Simulation summary

1. trigonal Cd3ZnS2Te2 (P3m1, no. 156), neutral antisite Cd on the Te sublattice (CdTe) (next to 4 Cd), 32-atom simulation cell, with respect to the elemental phases: r2SCAN+rVV10 defect formation energy 2.9 eV
2. Mn2Ni5Ge (Pbam), neutral Ni vacancy (site 2 of 3), 32-atom cell: BEEF-vdW density of states within about 0.4 eV of the Fermi level 0.568 states/eV per atom, spin polarisation near the Fermi level -13.29 %, net spin moment of the cell 37.59 μB, largest spin moment on one atom 3.537 μB
3. rhombohedral RbAlSbH (R3m, no. 160): r2SCAN+D3(BJ)-ATM computed widest gap near the Fermi level 2.112 eV, computed gap between filled and empty levels 2.112 eV
4. (110)-oriented orthorhombic Pt2PdB surface (Cmcm, no. 63), film 9.7 angstroms in thickness: HSE06 (remark: doubtful: it includes the strain energy of another functional's geometry) surface energy 1.7 J/m²